First-principles data

| crystal | symmetry | experiment | method | remark | result |
|---|---|---|---|---|---|
| cubic AlPd2Lu | No. 225 | - | r2SCAN | - | atomic volume 17.1 A^3/atom |
| B2 GaNi | - | formation enthalpy = -91 kJ/mol (B2) | PBE | - | ΔHf -0.35 eV atom⁻¹ |
| cubic MgS2 | No. 205 | - | r2SCAN | - | net magnetic moment μ 0.00 μB/atom |
| tetragonal Pd5O2F6 | No. 111 | - | r2SCAN | the magnetic order is undecided | largest atomic magnetic moment 1.27 Bohr magnetons; magnetisation μ0M 0.04 T; abs(P(EF)) 1 %; ferromagnetic stabilization energy relative to the lowest competing magnetic order -98 meV per magnetic atom |
| orthorhombic CuLiGe | No. 63 | - | derived from the RPA on formation and cohesion (on PBEsol's orbitals) | - | ΔEf per Li atom (RPA) -0.66 eV |
| NaSr2GdTe4 | Cmmm | - | r2SCAN | - | calculated E_gap 1.86 eV |
| ThIrPtB | P3212 | - | r2SCAN | - | shear elastic modulus 38 GPa; Young modulus 105 GPa |
| hexagonal PdCo5 | No. 189 | - | r2SCAN | - | largest atomic magnetic moment 1.98 Bohr magnetons; magnetisation μ0M 1.60 T; abs(P(EF)) 70 %; ferromagnetic stabilization energy relative to the lowest competing magnetic order 163.1 meV per magnetic atom |